First-principles data

PBEsol gives Ba₂CuZnO₄ (barium copper zinc oxide) (space group P4/mmm) a density of states within about 0.2 eV of the Fermi energy of 0.088 states/eV per atom, a Hill shear modulus of 26.06 GPa, a Hill-averaged Young's modulus of 69.96 GPa, an elastic modulus C11 of 151.6 GPa, an elastic modulus C12 of 58.02 GPa and an elastic modulus C13 of 38.73 GPa.
BEEF-vdW gives the Nb-Ga-Al compound Nb₂GaAl₃ (space group R3̄m) (under an applied pressure of 9 GPa) a density of states within about 0.2 eV of the Fermi energy of 0.557 states/eV per atom.
PBEsol gives LiBaGaBi2 (space group I-4m2) (on the lattice of LiBaAlBi2) a density of states within about 0.2 eV of the Fermi energy of 0.140 states/eV per atom.
PBEsol+SOC gives As1 P2 Se1 Y4 (space group P2/m) a density of states within about 0.2 eV of the Fermi energy of 0.218 states/eV per atom.
optPBE-vdW gives Ag3Pt4Zn (space group I4/mmm) a density of states within about 0.2 eV of the Fermi energy of 0.491 states/eV per atom.
r2SCAN+rVV10 gives the Co-Al compound Co₂Al₅ (space group C2/m) a density of states within about 0.2 eV of the Fermi energy of 0.341 states/eV per atom.
r2SCAN+rVV10 predicts that Zr₂PdSi₂ (zirconium palladium silicide) (space group Immm) has a density of states within about 0.2 eV of the Fermi energy of 0.565 states/eV per atom.
optB88-vdW predicts that ZrTiRu₂N₄ (zirconium titanium ruthenium nitride) (space group Pmmm) has a density of states within about 0.2 eV of the Fermi energy of 0.723 states/eV per atom, a spin polarization ratio near the Fermi energy of -19.33 % and a maximum site-projected spin moment of 0.337 μ_B.